First-principles data

We ran r2SCAN on Ti substituting for Sb in a sheet of Cu2Sb2S5 (1 in 8) and found that its electron work function is 6.05 eV.

We ran PBEsol on the (1 0 0) facet of ordered Hf0.5Ti0.5NbO4 in Cmm2, #35 (10.1 Å film) (remark: doubtful: the cell isn't fully relaxed) and found that its electron work function is 4.33 eV.

When the (11-20) facet of Sc4Pt3Ga in R-3m, #166 (11.6 Å film) is calculated with r2SCAN, the electron work function is 3.76 eV.

We ran LDA on Sb substituting for Se in a sheet of ordered W0.5Mo0.5S1.5Se0.5 (1 in 6) (remark: doubtful) and found that its electron work function is 5.57 eV.

We ran r2SCAN on the (11-20) surface of Co2PdNi in P-6m2 (6.4 Å film) and found that its electron work function is 4.45 eV.

When a (110) film of Co2ZnSi (about 11 Å thick (on the ordered crystal's own axes), with Fe for the outermost Co) is calculated with HSEsol (remark: doubtful), the electron work function is 4.63 eV.

We ran PBEsol on the (1 0 0) facet of ordered Sr3In0.5Al0.5 in I4/mmm, #139 (5.7 Å film) and found that its electron work function is 2.68 eV.

When the (1 1 0) facet of BaSr4Zn in P4/mmm, #123 (8.5 Å film) is calculated with r2SCAN, the electron work function is 2.54 eV.